Calculated properties

[r2SCAN+U] NaMnO2 (Pmmn): net magnetic moment μ = 0.00 μ_B/atom
[DFT-r2SCAN] Zr3AlO (Cmcm): net magnetic moment μ = 0.00 μ_B/atom
[r2SCAN+rVV10] triclinic K6CuSi2O8 (#2): crystallographic density D_x = 2.84 g/cm3, decomposition energy (negative if stable) = -1 meV atom⁻¹, energy of cohesion = 4.70 eV per atom
[DFT (LDA)] Mo3Ir (Pm-3n): crystallographic density D_x = 13.45 g/cm3, decomposition energy (negative if stable) = 72 meV atom⁻¹, N(E_F) = 1.17 per eV per atom